Calculated properties

formula  case  functional  remark  C_Q (e²qQ/h) of ¹⁷O [MHz]
amorphous InGaZnO4 of low density (5.53 g/cm³)  O atom (bonded to 2 In and 1 Ga at 1.81 to 2.23 Å), defect-free, quenched sample 5  r2SCAN with semicore states  such values missed their lab check; a learned potential made the glass  5.40